First-principles data

a-SiO2 surface at a coverage of 4.1 OH/nm², band of the rock of CH3 bonded to N (one mode per cell) at the reacting site after the step O-H* + (O)2Hf(NEtMe)2* → (O)3Hf(NEtMe)* + HNEtMe (earlier: Hf(NEtMe)4 binds at O-H and loses NEtMe as HNEtMe, then the grafted group loses NEtMe as HNEtMe to another O-H), cell area 1.5 nm² by r2SCAN+rVV10 (remark: not checked against measurements; one small patch, and a learned potential made the glass; the product may have lower forms) → infrared intensity per cell for polarization perpendicular to the surface 0.2 km/mol
bare Rh(111), band of the antisymmetric Rh-N stretch of N bonded to two C and two Rh (mixed with the skeletal bend at N bonded to two C and two Rh; one mode per cell) at the reacting site before the step NMe2* + H* → HNMe2 (earlier: HNMe2 dissociates at a bond to H), 1.0 nm² cell by r2SCAN+rVV10 (remark: not checked against measurements) → infrared intensity per cell for polarization perpendicular to the surface 0.0 km/mol
(-111)-oriented monoclinic HfO2 with a bare surface, band of the umbrella of CH3 bonded to Si (3 modes per cell) at the reacting site after the step SiMe3Cl → SiMe3* + Cl*, cell area 1.3 nm² by rev-vdW-DF2 (remark: not checked against measurements; the product may have lower forms) → infrared intensity per cell for polarization perpendicular to the surface 19 km/mol
β-Si3N4(0001) with 6.0 NH2 and 6.0 NH per nm², band of the Si-N stretch of NH bonded to Hf and Si (mixed with the twist of NH2 bonded to Hf and Si; one mode per cell) at the reacting site after the step N-H* + N-Hf(NH2)3* → (N)2Hf(NH2)2* + NH3 (earlier: HfCl4 binds at N-H and loses Cl as HCl, then NH3 replaces the grafted group's Cl with NH2, releasing HCl (three times)), 1.5 nm² cell by DFT (PBEsol) (remark: not checked against measurements; the product may have lower forms; rough, from few k-points) → IR intensity per cell summed over both in-plane directions 170 km/mol
a-InGaZnO4 surface at a coverage of 6.9 OH/nm², band of the Si-H stretch of SiH2 bonded to two O (2 modes per cell) at the reacting site after the step O-SiH2(NHtBu)* + H2O → O-SiH2(OH)* + tBuNH2 (earlier: SiH2(NHtBu)2 binds at O-H and loses NHtBu as tBuNH2), cell area 1.2 nm² by DFT (PBEsol) (remark: not checked against measurements; one small patch, and a learned potential made the glass; the product may have lower forms) → infrared intensity per cell for polarization perpendicular to the surface 23 km/mol
bare Ge(100), with buckled dimers (p(2×2)), band of the Mo-Cl stretch of Cl bonded to Mo (one mode per cell) at the reacting site after the step MoO2Cl2 → MoO2Cl* + Cl*, 1.3 nm² cell by DFT (PBEsol) (remark: not checked against measurements; the product may have lower forms; rough, from few k-points) → IR intensity per cell summed over both in-plane directions 74 km/mol
Si(110) slab with H atoms on the remaining surface sites, band of the Ge-Si stretch of SiH2 bonded to Cl and Ge (one mode per cell) at the reacting site after the step SiH2Cl2(g) → SiH2Cl* + Cl* (at two bonded surface atoms (bare Ge and bare Ge)), cell area 1.3 nm² by DFT (PBEsol) (remark: not checked against measurements; the product may have lower forms; less sure, as it couples to atoms that were held; rough, from few k-points) → IR intensity per cell summed over both in-plane directions 1.8 km/mol
bare Ru(0001) surface, band of the antisymmetric Ru-B stretch of B bonded to three Ru (mixed with the antisymmetric stretch of H bonded to B and Ru; the higher in wavenumber of 2 such; one mode per cell) at the reacting site after the step BH3 → BH2* + H*, cell area 1.0 nm² by r2SCAN+rVV10 (remark: not checked against measurements; the product may have lower forms) → infrared intensity per cell for polarization perpendicular to the surface 0.0 km/mol
bare W(110) surface, band of the bend of CH bonded to two C and W (the 5th highest in wavenumber of 7 such; one mode per cell) at the reacting site after the step aniline → NHPh* + H* (aniline dissociates at a bond to H), cell area 1.1 nm² by r2SCAN+rVV10 (remark: not checked against measurements; the product may have lower forms) → infrared intensity per cell for polarization perpendicular to the surface 4.2 km/mol
bare α-Al2O3(0001), band of the C-H stretch of CH3 bonded to Si (the higher in wavenumber of 2 such; one mode per cell) at the reacting site after the step SiMe3Cl → SiMe3* + Cl*, 1.4 nm² cell by rev-vdW-DF2 (remark: not checked against measurements; other bonds also changed, which the equation doesn't show; the product may have lower forms) → infrared intensity per cell for polarization perpendicular to the surface 2.4 km/mol
bare Ir(111) surface, band of the rock of SiH2 bonded to three Ir (mixed with the symmetric Ir-Si stretch of SiH2 bonded to three Ir; one mode per cell) at the reacting site before the step SiH3* → SiH2* + H* (earlier: SiH4 dissociates at its bond to H), cell area 1.0 nm² by r2SCAN+rVV10 (remark: not checked against measurements; one H had left the Si atom beforehand, which the equation doesn't show) → infrared intensity per cell for polarization perpendicular to the surface 7.9 km/mol
bare AlN(10-10), band of the umbrella of CH3 bonded to N (mixed with the antisymmetric deformation of CH3 bonded to N; 7 modes per cell) at the reacting site after the step Hf(NMe2)4 → Hf(NMe2)3* + NMe2*, cell area 0.9 nm² by HSE06-D3(BJ) (remark: not checked against measurements; this method's intensities are noisy here, and weak ones by twofold or more; the product may have lower forms) → infrared intensity per cell for polarization perpendicular to the surface 2.7 km/mol
bare Al(111) surface, band of the C-O stretch of CO bonded to Al (mixed with the C-O stretch of CO bonded to Mo; one mode per cell) at the reacting site after the step Mo(CO)6 → Mo(CO)5* + CO*, cell area 1.1 nm² by rev-vdW-DF2 (remark: not checked against measurements; the product may have lower forms) → infrared intensity per cell for polarization perpendicular to the surface 3.6 km/mol
bare GaN(10-10), band of the rock of CH3 bonded to N (the highest in wavenumber of 3 such; one mode per cell) at the reacting site after the step SiMe3(NMe2) → SiMe3* + NMe2*, 1.0 nm² cell by rev-vdW-DF2 (remark: not checked against measurements; the product may have lower forms) → infrared intensity per cell for polarization perpendicular to the surface 5.0 km/mol
hydroxylated bixbyite Y2O3(111) surface with 3.1 bridging OH/nm², band of the rock of CH3 bonded to Si (mixed with the antisymmetric Si-C stretch of CH3 bonded to Si; the 2nd highest in wavenumber of 3 such; 2 modes per cell) at the reacting site after the step O-H* + SiMe3(NMe2) → O-SiMe3* + HNMe2, cell area 1.9 nm² by DFT (PBEsol) (remark: not checked against measurements; the product may have lower forms; rough, from few k-points) → IR intensity per cell summed over both in-plane directions 91 km/mol